BiVO4 [Pnna], Hf substituting for V, 1 in 8
functional: r2SCAN+D3(BJ)
calculated widest gap near the Fermi level: 2.330 eV
calculated gap between filled and empty levels: 0.000 eV